formula, symmetry, method, remark, enthalpy of formation [eV per atom]
Co₂NiP₆Si₃, No. 5, hybrid DFT (HSE06), -, -0.16
MnNi₅, No. 187, DFT (LDA), -, 0.02
Ag₂SeTeTl₂, No. 187, MACE-MPA-0 (machine-learned potential), -, -0.25
In₂La₂Se₃Te, No. 6, DFT (PBEsol), -, -1.31
GaIn₃N₄, No. 166, AM05, doubtful: it includes the strain energy of another functional's geometry, 0.06
CaSn2Se2S, Amm2, DFT (PBEsol), -, -0.99
SrPtCu, P-6m2, WC, -, -0.45
I₆In₂K₃Tl, No. 8, DFT (LDA), doubtful: it includes the strain energy of another functional's geometry, -1.16
Sn₂Te₃, No. 164, optB88-vdW, doubtful: it includes the strain energy of another functional's geometry, -0.21
Fe₂LiPSi, No. 107, r²SCAN+rVV10, -, -0.25
AlHfIr₂Y, No. 119, DFT (r2SCAN), -, -0.95
Cd₃Hg₃S₂Se₄, No. 156, AM05, -, -0.38
AsLiSn, No. 166, hybrid DFT (HSE06), doubtful: it includes the strain energy of another functional's geometry, -0.41
AlCdSbSe, No. 160, DFT (r2SCAN), -, -0.55
Ba2Au3Ge, Pmm2, BLYP, -, -0.80
Mn2Fe2HfZrSi4, C222, hybrid DFT (HSE06), -, -0.49